compound & functional & remark & ε(0) \\
\hline
Hf$_{0.76}$Si$_{0.17}$Al$_{0.07}$O$_{0.79}$N$_{0.79}$ glass & r2SCAN & a learned potential made the glass & 20.1 \\
Ge$_{49}$Se$_{31}$S$_{13}$Sb$_{7}$ glass & r2SCAN & a learned potential made the glass & 19.4 \\
HfO$_{2}$-Y$_{2}$O$_{3}$-Nb$_{2}$O$_{5}$ glass (molar ratio 75:21.2:3.8) & r2SCAN & a learned potential made the glass & 20.9 \\
glassy B30.2Si12.9O28.4N28.4 & r2SCAN & a learned potential made the glass & 4.66 \\
amorphous As30Ge20Te50 & r2SCAN & a learned potential made the glass & 20.6 \\
Si$_{0.61}$Al$_{0.39}$O$_{0.9}$N$_{0.6}$ glass & r2SCAN & a learned potential made the glass & 7.27 \\
amorphous As7S71Se22 & r2SCAN & a learned potential made the glass & 5.73 \\
Si$_{0.5}$Mg$_{0.23}$Sr$_{0.21}$B$_{0.06}$O$_{1.31}$N$_{0.15}$ glass & r2SCAN & a learned potential made the glass & 8.29 \\
amorphous Si75Al25 oxynitride with 20% N & r2SCAN & a learned potential made the glass & 4.87 \\
amorphous N38H32Si30 at 2.522 g/cm³ & r2SCAN & a learned potential made the glass & 7.40 \\
amorphous Hf71Zr20Y9 oxynitride with 50% N & r2SCAN & a learned potential made the glass & 26.2 \\
La$_{0.5}$Zr$_{0.5}$O$_{0.8}$N$_{0.63}$ glass & r2SCAN & a learned potential made the glass & 27.2 \\
Hf$_{0.87}$Lu$_{0.13}$O$_{0.77}$N$_{0.77}$ glass & r2SCAN & a learned potential made the glass & 24.8 \\
B$_{0.5}$Si$_{0.39}$Al$_{0.11}$O$_{0.96}$N$_{0.49}$ glass & r2SCAN & a learned potential made the glass & 5.11 \\
B$_{10}$C$_{52}$N$_{14}$Si$_{24}$ glass (ρ = 2.998 g/cm³) & r2SCAN & a learned potential made the glass & 14.8 \\
Te$_{39}$Se$_{27}$Ge$_{23}$In$_{11}$ glass & r2SCAN & a learned potential made the glass & 21.0 \\